Simulation summary

Compound  Symmetry  Case  Functional  Remark  Zero phonon line (electron capture at charge +1) [eV]  Relaxation energy (electron capture at charge +1) [eV]  Mean phonon energy (electron capture at charge +1) [meV]  Lower bound on the Huang Rhys factor (electron capture at charge +1)  Classical barrier to nonradiative capture (electron capture at charge +1) [eV]  Emission peak if radiative (electron capture at charge +1) [eV]
tetragonal TiBaO3  P4mm  substitutional Ni on the Ba site  DD-RSH-CAM  the perfect host is probably unstable at 0 K; this method missed its lab check on levels  3.43  1.42  72  19.6  0.71  2.01